{"compound": "HI(ads) on TiN(111) with NH termination, one NH on every next nitrogen lattice site", "system": "adsorbed without dissociation, 1.08/nm²", "method": "r²SCAN+rVV10", "remark": "not checked against measurements; an idealized termination; at best metastable, as a reacted form is lower in r2SCAN+rVV10", "ΔE_ads (negative means binding) [eV]": -0.36}
{"compound": "AsMe3 adsorbed on α-cristobalite SiO2(101) with 4.9 single silanols per nm²", "system": "adsorbed without dissociation, 0.61/nm²", "method": "rev-vdW-DF2//r²SCAN+rVV10", "remark": "the same calculation in r2SCAN+rVV10 missed its lab check", "ΔE_ads (negative means binding) [eV]": -0.52}
{"compound": "acetone adsorbed on hydroxylated monoclinic ZrO2(-111), with 4.5 bridging OH per nm²", "system": "adsorbed without dissociation, 0.75/nm²", "method": "RPBE-D3//r²SCAN+rVV10", "remark": "not checked against measurements; a bond of the surface opens", "ΔE_ads (negative means binding) [eV]": -0.96}
{"compound": "atomic N adsorbate on a bare monoclinic HfO₂(-111) slab", "system": "adsorbate surface density 0.76 × 10¹⁸ m⁻²", "method": "r²SCAN+rVV10", "remark": "not checked against measurements; a bond of the surface opens", "ΔE_ads (negative means binding) [eV]": -1.96, "E_ads (vs. ½ N₂) [eV]": 2.84}